Simulation summary

HSE06 ΔSCF on r2SCAN+rVV10 geometries predicts that a surface Ge atom (bonded to H and 3 Ge; level with the surface's top heavy atom; one of 9 alike) of Ge(111), with one H on each top Ge atom (remark: a 3p hole stands in for the 3d one) has a core-level Ge 3d5/2 binding energy (from the vacuum level, calibrated to one measured line) of 33.97 eV and a core-level Ge 3d5/2 binding-energy shift (relative to the substrate's own line) of 0.16 eV.